r2SCAN meta-GGA run on Ca2Mn2CoSi3 in #129 finished: magnetization M = 0.04 μB per atom
r²SCAN+rVV10 run on Rb2Ba2Te3 in #199 finished: E_f = -1.68 eV atom⁻¹
DFT (PBE) run on Pd3In in #221 finished: mean atomic volume = 16.5 A^3/atom
HSE06 hybrid DFT run on Na2Ca2(O2)3 in I213 finished: theoretical min. direct gap = 5.30 eV
diffusion Monte Carlo on cohesion (with LDA's fixed nodes) run on LiCaBO3 in #2 finished: cohesive energy E_coh from diffusion quantum Monte Carlo = 5.85 eV atom⁻¹
r²SCAN+U fit to orders run on LiCoMnF6 in #102, transition: Néel finished: Weiss temperature θ from a fit to spin-configuration energies = -49 K, width of the magnon spectrum from mapping the energies of magnetic orders onto a spin model = 17 meV, spin-wave velocity vsw from exchange constants fitted to different magnetic orders = 3.6 km s⁻¹
r²SCAN+rVV10 fit to orders, Monte Carlo run on CoF2 in P42/mnm finished: Néel temperature TN from a fit to the energies of magnetic orderings = 32 K; vs measured: Néel temperature = 37.7 K (specific heat anomaly)
DFT (PBE) run on K2PtAs2 in #63, no spin finished: E_f = -0.36 eV atom⁻¹
HSE06 hybrid DFT run on Ba3P14 in #6 finished: theoretical Eg = 1.36 eV
r2SCAN meta-GGA run on Cu3Si in I4/mmm finished: magnetization M = 0.00 μB per atom
r2SCAN meta-GGA run on TiB2 in #141 finished: density ρ = 4.55 g/cm3, formation energy ΔEcp relative to the most competing phases = 22 meV/atom, E_coh = 6.78 eV atom⁻¹, DOS at EF = 0.05 per eV per atom; vs measured: TiB2 (P6/mmm): cohesive energy = 445 kcal/mol (derived from formation enthalpy at 298 K); TiB2 (hexagonal, hP3, P6/mmm): density = 4.5 g/cm³
rev-vdW-DF2 run on Ba3Au2O4Br2 in #139 finished: magnetization M = 0.00 μB per atom
r²SCAN+U run on CaMn2O8 in #164 finished: E_f = -1.39 eV atom⁻¹
DFT (PBE) run on TiO2 in #164 finished: density ρ = 3.06 g/cm3, formation energy ΔEcp relative to the most competing phases = 149 meV/atom, E_coh = 6.75 eV atom⁻¹; vs measured: TiO2 (phase not stated): density = 4170 kg/m³ (rhombic form), cohesive energy = 1913 kJ/mol (enthalpy of atomisation at 298.15 K)
DFT (PBE) run on CaBeF4 in #42 finished: E_f = -3.59 eV atom⁻¹
DFT (PBEsol) run on V3WMn8Al2Si2 in #123 finished: bulk elastic modulus = 249 GPa
r2SCAN meta-GGA run on K2Ni2PtO6 in R3 finished: magnetization M = 0.00 μB per atom
HSE06 hybrid DFT run on KCd4As3 in #123 finished: theoretical Eg = 0.48 eV
r²SCAN+U run on NiO(OH) in #15 finished: E_f = -1.02 eV atom⁻¹; vs measured: NiO(OH) (phase not stated): formation enthalpy = -391.2 kJ/mol (298 K)
r²SCAN+U run on BeCrO4 in #216 finished: mean atomic volume = 17.5 A^3/atom
r2SCAN meta-GGA run on K2BaSiO4 in #31 finished: mean atomic volume = 17.0 A^3/atom
rev-vdW-DF2 run on TlBiTe2 in #166 finished: density ρ = 7.89 g/cm3, formation energy ΔEcp relative to the most competing phases = -38 meV/atom; vs measured: density = 8.15 g/cm³ (X-ray density)
r²SCAN+rVV10 run on NaInP2 in #4 finished: mean atomic volume = 25.1 A^3/atom
r2SCAN meta-GGA run on RbXeF5 in #63 finished: mean atomic volume = 19.5 A^3/atom
r2SCAN meta-GGA run on LiCoFe4O8 in #160 finished: highest magnetic moment on any atom = 3.57 μB, μ0M = 1.19 T
r2SCAN meta-GGA run on KHgP in #194 finished: mean atomic volume = 27.7 A^3/atom
r2SCAN meta-GGA run on K2MoCl4 in #123 finished: density ρ = 2.56 g/cm3, formation energy ΔEcp relative to the most competing phases = 41 meV/atom, E_coh = 3.54 eV atom⁻¹
r2SCAN meta-GGA run on Na5Co3Mn2O10 in C2/m finished: density ρ = 4.68 g/cm3, E_coh = 4.47 eV atom⁻¹
r²SCAN+D4 run on P6S19 in P1 finished: density ρ = 1.98 g/cm3, formation energy ΔEcp relative to the most competing phases = 156 meV/atom
DFT (PBE) run on CaSiB2O6 in #122 finished: theoretical min. direct gap = 6.09 eV
DFT (PBE) run on LaIr5 in #191 finished: theoretical Eg = 0.00 eV; vs measured: band gap = 0 eV (D2d, a metal, no gap)
HSE06 hybrid DFT run on ordered Ca2Mg0.5Cd0.5P2 in #8 finished: theoretical Eg = 2.09 eV